Computed values

| compound | space group | theory | net spin moment [Bohr magnetons per atom] |
|---|---|---|---|
| Fe-Co-Pt-Ni compound Fe5Co3PtNi | No. 99 | MS2 | 2.11 |